DFT results

Formula	Space group	System	Functional	Remark	Result	experiment
FeNbS4	P-6m2, no. 187	-	PBE+D3(BJ)	-	net spin moment 0.24 μ_B/atom	-
Au2PdSn	Fm-3m, no. 225	-	LDA	-	atomic volume 17.1 Å^3/atom	-
Mg2Pb3S4Se	Imm2, no. 44	-	LDA	-	atomic volume 22.6 Å^3/atom	-
Li2TaNbO6	C2/m, no. 12	-	PBE	-	E_form -2.63 eV/atom	-
Ta4V2C3N3	P-62m	-	PBEsol	-	atomic volume 10.2 Å^3/atom	-
Nb3InN4	Pm-3m, no. 221	-	MACE-MPA-0 (machine-learned potential)	-	Hill shear modulus 57.84 GPa; Young's modulus (Voigt–Reuss–Hill average) 162.7 GPa; elastic constant C11 470.5 GPa; elastic constant C12 202.0 GPa; elastic constant C44 30.24 GPa; Hill-averaged Poisson ratio 0.407	-
CuZn5O6	Cm, no. 8	-	PBEsol+U	doubtful	near-Fermi-level density of states (DOS, window half-width ≈ 0.4 eV) 0.168 states/eV per atom; spin polarisation in the vicinity of the Fermi level -84.53 %	-
WMoO6	P4mm, no. 99	-	r2SCAN	doubtful	hole conductivity effective mass (directional harmonic mean) 1.598 m_0	-
SrAl2ZrO6	P4/mmm, no. 123	at p = 4 GPa	PBEsol	-	hole conductivity effective mass (directional harmonic mean) 0.761 m_0	-
Zr2S3Te	P3m1, no. 156	(0001)-plane biaxial strain: +3%, cell clamped out of plane	LDA	-	near-Fermi-level density of states (DOS, window half-width ≈ 0.2 eV) 0.355 states/eV per atom	-
CoNi3Si8	Cmmm, no. 65	-	SevenNet-0 (machine-learned potential)	-	atomic volume 13.2 Å^3/atom	-
InGaAl2Se6	Cm	-1.2% biaxial strain in the (001) plane	r2SCAN	-	largest Se–ligand distance in the first coordination shell 2.636 Å; strain along the (001) plane normal 0.349 %	-
ZnSe	R3m, no. 160	(0001) biaxial strain, ε = +1.5%	PBEsol	-	strain along the (0001) plane normal -0.949 %	-
Mn2FeNi	P2/m, no. 10	-	PBE	doubtful	net spin moment 0.49 μ_B/atom	-
3C-Ag	-	-	r2SCAN	-	D_calc 10.36 g/cc; mean NN distance 2.903 Å; unit-cell edge length a 4.105 Å; mean Ag-site bond distance (CN = 12) 2.903 Å	density 10.5 g/cm³ (pure), a = 4.086 Å (fcc, 298 K)
In3Ga3AlSb7	R3m, no. 160	-2% [0001] uniaxial strain	PBE	-	ΔE vs. the undeformed cell 3.117 meV atom⁻¹; tension-positive uniaxial stress -1.479 GPa	-